First-principles data

rhombohedral ClF₃Sr₂ (R3m, #160) was studied in PBEsol+D3(BJ), where its lowest zone-center optical phonon frequency (negative if imaginary) equals 67.21 cm^-1.
A neutral Al-on-Ga antisite in trigonal ordered Ga₀.₅Al₀.₅N (P3m1, #156) (36-atom supercell) was studied in GGA-PBEsol, where its average outward breathing displacement of the defect's nearest neighbours equals -0.045 angstrom and its displacement d_max of the most displaced host atom equals 0.051 angstrom.
AlSnN2Br (I-4m2) was studied in GGA-PBEsol, where its computed band gap Eg equals 0.31 eV.
The neutral Al vacancy (site 4 of 5) in monoclinic ordered AlP₀.₂As₀.₈ (Cm, #8) (30-atom supercell) was studied in LDA, where its maximum local spin moment equals 0.092 Bohr magnetons.
Within HSE06@PBE, a free-standing 2D crystal of monoclinic ordered Bi₂Se₀.₅S₂.₅ (Pm, #6) (3 monolayers) (remark: doubtful) is found to have an ionization potential of 5.83 eV.
cubic Te (Pm3̄m, #221) was studied in PET-OMAD-S (machine-learned potential), where its compression modulus equals 50 GPa. In experiments on Te (P3121), the bulk modulus is 23 GPa (298 K, isothermal).
Within PBE+D3(BJ), Ga4TeSe3 (P2/m) is found to have a volume of 25.9 Å3/atom.
The (11-20) surface of CoPd (R-3m) (5.4 Å film) was studied in MEAM (force field), where its surface energy equals 2.03 J/m².